1. face-centered cubic Au, substitutional indium: PBEsol (remark: this method missed its lab check) relaxation volume 3.4 Å³, slope of the formation energy with tensile biaxial strain in the (111) plane -23 meV/%, slope of the formation energy with tensile strain under uniaxial stress along [100] -3 meV/%
2. wurtzite AlN, defect pair of a native nitrogen interstitial and a native nitrogen interstitial, most favourable atomic arrangement for each defect charge: r2SCAN (remark: not checked against measurements) relaxation volume (charge 0) 18.2 Å³, slope of the formation energy with tensile biaxial strain in the (001) plane (charge 0) -342 meV/%, slope of the formation energy with tensile strain under uniaxial stress along [100] (charge 0, minimum over orientations) -172 meV/%, slope of the formation energy with tensile strain under uniaxial stress along [100] (charge 0, maximum over orientations) -22 meV/%
3. B20 CoSi (space group P213), Si on Co's site: RPBE (remark: not checked against measurements) relaxation volume 5.8 Å³, slope of the formation energy with tensile biaxial strain in the (001) plane -91 meV/%, slope of the formation energy with tensile strain under uniaxial stress along [100] -33 meV/%
4. wurtzite ZnO (space group P63mc), Cu on Zn's site next to F on O's site, in its lowest form at each charge: HSEsol (remark: not checked against measurements) relaxation volume (charge +1, Fermi level at the valence band top) 5.3 Å³, relaxation volume (charge +1, Fermi level at the conduction band bottom) 7.6 Å³, slope of the formation energy with tensile biaxial strain in the (001) plane (charge +1, Fermi level at the valence band top) -110 meV/%, slope of the formation energy with tensile strain under uniaxial stress along [100] (charge +1, Fermi level at the valence band top, minimum over orientations) -42 meV/%, slope of the formation energy with tensile strain under uniaxial stress along [100] (charge +1, Fermi level at the valence band top, maximum over orientations) -24 meV/%
5. fcc Al, substitutional rhodium: RPBE (remark: the same calculation in PBEsol missed its lab check) relaxation volume -9.3 Å³, slope of the formation energy with tensile biaxial strain in the (111) plane 48 meV/%, slope of the formation energy with tensile strain under uniaxial stress along [100] 13 meV/%
6. RhAl (space group Pm-3m), interstitial Rh: r2SCAN (remark: a host atom left its site as it relaxed) relaxation volume (216-site supercell) 29.3 Å³, distance from the defect atom to the nearest Al atom 2.21 Å, Bader charge of the Rh defect atom -1.71 e
7. zinc-blende SiGe (space group F-43m), interstitial carbon atom, ordered alloy, lowest-energy configuration for each charge state: r2SCAN (remark: not checked against measurements) relaxation volume (charge +1, Fermi level at the valence band top) 11.2 Å³, relaxation volume (charge +1, Fermi level at the conduction band bottom) 8.4 Å³, slope of the formation energy with tensile biaxial strain in the (001) plane (charge +1, Fermi level at the valence band top, minimum over orientations) -153 meV/%, slope of the formation energy with tensile biaxial strain in the (001) plane (charge +1, Fermi level at the valence band top, maximum over orientations) 76 meV/%, slope of the formation energy with tensile strain under uniaxial stress along [110] (charge +1, Fermi level at the valence band top, minimum over orientations) -74 meV/%, slope of the formation energy with tensile strain under uniaxial stress along [110] (charge +1, Fermi level at the valence band top, maximum over orientations) 93 meV/%
8. TaSi2 (space group P6222), substitutional B (B_Ta) in the off-centre configuration: r2SCAN relaxation volume (243-site supercell) -2.9 Å³, distance from the defect atom to the nearest Si atom 1.97 Å, displacement of the B defect atom from the center of its site 1.21 Å, Bader charge of the B defect atom -1.10 e
9. C (space group Fd-3m), Au on C's site, in its lowest form at each charge: DD-r2SCAN (remark: the spin is unsure) relaxation volume (charge -1, Fermi level at the valence band top) 16.1 Å³, relaxation volume (charge -1, Fermi level at the conduction band bottom) 15.2 Å³, slope of the formation energy with tensile biaxial strain in the (001) plane (charge -1, Fermi level at the valence band top) -840 meV/%, slope of the formation energy with tensile strain under uniaxial stress along [110] (charge -1, Fermi level at the valence band top, minimum over orientations) -466 meV/%, slope of the formation energy with tensile strain under uniaxial stress along [110] (charge -1, Fermi level at the valence band top, maximum over orientations) -366 meV/%
10. α-Al2O3 (space group R-3c), C on O's site, in its lowest form at each charge: r2SCAN (remark: not checked against measurements) relaxation volume (charge -2, Fermi level at the valence band top) 12.1 Å³, relaxation volume (charge -2, Fermi level at the conduction band bottom) -3.8 Å³, slope of the formation energy with tensile biaxial strain in the (001) plane (charge -2, Fermi level at the valence band top) -451 meV/%, slope of the formation energy with tensile strain under uniaxial stress along [100] (charge -2, Fermi level at the valence band top, minimum over orientations) -193 meV/%, slope of the formation energy with tensile strain under uniaxial stress along [100] (charge -2, Fermi level at the valence band top, maximum over orientations) -126 meV/%
11. anatase (TiO2), defect pair of a vacancy on the oxygen sublattice and an aluminum atom occupying a titanium lattice site, most favourable atomic arrangement for each defect charge: DD-r2SCAN (remark: not checked against measurements) relaxation volume (charge +1, Fermi level at the valence band top) 3.6 Å³, relaxation volume (charge +1, Fermi level at the conduction band bottom) 3.3 Å³, slope of the formation energy with tensile biaxial strain in the (001) plane (charge +1, Fermi level at the valence band top) 12 meV/%, slope of the formation energy with tensile strain under uniaxial stress along [100] (charge +1, Fermi level at the valence band top, minimum over orientations) -66 meV/%, slope of the formation energy with tensile strain under uniaxial stress along [100] (charge +1, Fermi level at the valence band top, maximum over orientations) 76 meV/%
12. CuAu-I ordered InGaAs2 (space group P-4m2), Si on In's site next to a vacancy of Ga, an ordered alloy, in its lowest form at each charge: HSEsol (remark: not checked against measurements) relaxation volume (charge -1, Fermi level at the valence band top) -30.6 Å³, relaxation volume (charge -1, Fermi level at the conduction band bottom) -45.9 Å³, slope of the formation energy with tensile biaxial strain in the (001) plane (charge -1, Fermi level at the valence band top) 125 meV/%, slope of the formation energy with tensile strain under uniaxial stress along [100] of the tetragonal cell (charge -1, Fermi level at the valence band top, minimum over orientations) 51 meV/%, slope of the formation energy with tensile strain under uniaxial stress along [100] of the tetragonal cell (charge -1, Fermi level at the valence band top, maximum over orientations) 71 meV/%
13. diamond-cubic Ge (space group Fd-3m), interstitial As, in the lowest form on its migration path: r2SCAN (remark: a rival form or path lies close; this method missed its lab check) relaxation volume (charge 0) 29.6 Å³
14. theta-CuAl2, gold atom occupying an aluminum lattice site: r2SCAN (remark: not checked against measurements) relaxation volume 1.1 Å³, slope of the formation energy with tensile biaxial strain in the (001) plane -60 meV/%, slope of the formation energy with tensile strain under uniaxial stress along [100] -19 meV/%
15. beta-Si3N4 (space group P63/m), interstitial gold atom, most favourable atomic arrangement for each defect charge: HSE06 (remark: not checked against measurements) relaxation volume (charge +1, Fermi level at the valence band top) 4.7 Å³, relaxation volume (charge +1, Fermi level at the conduction band bottom) 6.9 Å³, slope of the formation energy with tensile biaxial strain in the (001) plane (charge +1, Fermi level at the valence band top) -170 meV/%, slope of the formation energy with tensile strain under uniaxial stress along [100] (charge +1, Fermi level at the valence band top) -49 meV/%
16. zinc-blende InP (space group F-43m), N on P's site next to a vacancy of In, in its lowest form at each charge: HSE06 relaxation volume (charge -2, Fermi level at the valence band top) -27.6 Å³, relaxation volume (charge -2, Fermi level at the conduction band bottom) -56.0 Å³, slope of the formation energy with tensile biaxial strain in the (001) plane (charge -2, Fermi level at the valence band top, minimum over orientations) 98 meV/%, slope of the formation energy with tensile biaxial strain in the (001) plane (charge -2, Fermi level at the valence band top, maximum over orientations) 118 meV/%, slope of the formation energy with tensile strain under uniaxial stress along [110] (charge -2, Fermi level at the valence band top, minimum over orientations) 26 meV/%, slope of the formation energy with tensile strain under uniaxial stress along [110] (charge -2, Fermi level at the valence band top, maximum over orientations) 90 meV/%
17. zinc-blende GaAs, defect pair of a vacancy on the gallium sublattice and antisite arsenic on the gallium sublattice, most favourable atomic arrangement for each defect charge: HSE06 relaxation volume (charge -1, Fermi level at the valence band top) -14.9 Å³, relaxation volume (charge -1, Fermi level at the conduction band bottom) -33.6 Å³, slope of the formation energy with tensile biaxial strain in the (001) plane (charge -1, Fermi level at the valence band top, minimum over orientations) 76 meV/%, slope of the formation energy with tensile biaxial strain in the (001) plane (charge -1, Fermi level at the valence band top, maximum over orientations) 77 meV/%, slope of the formation energy with tensile strain under uniaxial stress along [110] (charge -1, Fermi level at the valence band top, minimum over orientations) 31 meV/%, slope of the formation energy with tensile strain under uniaxial stress along [110] (charge -1, Fermi level at the valence band top, maximum over orientations) 45 meV/%
18. bixbyite In2O3 (space group Ia-3), bismuth atom occupying an indium lattice site, most favourable atomic arrangement for each defect charge: HSE06 (remark: not checked against measurements) relaxation volume (charge 0) 9.5 Å³, slope of the formation energy with tensile biaxial strain in the (001) plane (charge 0, minimum over orientations) -109 meV/%, slope of the formation energy with tensile biaxial strain in the (001) plane (charge 0, maximum over orientations) -99 meV/%, slope of the formation energy with tensile strain under uniaxial stress along [110] (charge 0, minimum over orientations) -56 meV/%, slope of the formation energy with tensile strain under uniaxial stress along [110] (charge 0, maximum over orientations) -11 meV/%
19. InGaZnO4 (space group P2/m), defect pair of antisite zinc on the gallium sublattice and a tungsten atom occupying an indium lattice site, no cation disorder, lowest-energy defect geometry at each charge: HSE06 (remark: not checked against measurements) relaxation volume (charge +1, Fermi level at the valence band top) 4.3 Å³, relaxation volume (charge +1, Fermi level at the conduction band bottom) 8.0 Å³
20. Mo5Si3 (space group I4/mcm), Si on Mo's site, site of multiplicity 16 and symmetry m..: r2SCAN relaxation volume (128-site supercell) 0.0 Å³, Bader charge of the antisite Si atom -0.09 e
21. HfO2 (space group Pca21), interstitial B, in the lowest form on its migration path: r2SCAN (remark: a rival form or path lies close; not checked against measurements) relaxation volume (charge +3, Fermi level at the valence band top) 8.9 Å³, relaxation volume (charge +3, Fermi level at the conduction band bottom) 14.2 Å³
22. diamond cubic Si, substitutional cadmium, most favourable atomic arrangement for each defect charge: r2SCAN relaxation volume (charge -1, Fermi level at the valence band top) 9.6 Å³, relaxation volume (charge -1, Fermi level at the conduction band bottom) 12.4 Å³, slope of the formation energy with tensile biaxial strain in the (001) plane (charge -1, Fermi level at the valence band top) -74 meV/%, slope of the formation energy with tensile strain under uniaxial stress along [110] (charge -1, Fermi level at the valence band top, minimum over orientations) -61 meV/%, slope of the formation energy with tensile strain under uniaxial stress along [110] (charge -1, Fermi level at the valence band top, maximum over orientations) -8 meV/%
23. 4H-SiC (space group P63mc), defect pair of a phosphorus atom occupying a carbon lattice site and an oxygen atom occupying a carbon lattice site, most favourable atomic arrangement for each defect charge: HSE06 (remark: not checked against measurements) relaxation volume (charge +1, Fermi level at the valence band top) 13.0 Å³, relaxation volume (charge +1, Fermi level at the conduction band bottom) 13.3 Å³, slope of the formation energy with tensile biaxial strain in the (001) plane (charge +1, Fermi level at the valence band top) -334 meV/%, slope of the formation energy with tensile strain under uniaxial stress along [100] (charge +1, Fermi level at the valence band top, minimum over orientations) -219 meV/%, slope of the formation energy with tensile strain under uniaxial stress along [100] (charge +1, Fermi level at the valence band top, maximum over orientations) 15 meV/%
24. cubic Y2O3 (space group Ia-3), defect pair of an interstitial hydrogen atom and an interstitial hydrogen atom, most favourable atomic arrangement for each defect charge: DD-r2SCAN (remark: the pair may not be bound; not checked against measurements) relaxation volume (charge +2, Fermi level at the valence band top) 5.6 Å³, relaxation volume (charge +2, Fermi level at the conduction band bottom) 14.9 Å³, slope of the formation energy with tensile biaxial strain in the (001) plane (charge +2, Fermi level at the valence band top, minimum over orientations) -96 meV/%, slope of the formation energy with tensile biaxial strain in the (001) plane (charge +2, Fermi level at the valence band top, maximum over orientations) -34 meV/%, slope of the formation energy with tensile strain under uniaxial stress along [110] (charge +2, Fermi level at the valence band top, minimum over orientations) -60 meV/%, slope of the formation energy with tensile strain under uniaxial stress along [110] (charge +2, Fermi level at the valence band top, maximum over orientations) -10 meV/%